Calculated properties

According to PBEsol, GeSi$_3$ (space group P2/m, monoclinic) (ε$_{biax}$ = -1.6% in the (100) plane) has a volume per atom of 20.1 A^3/atom.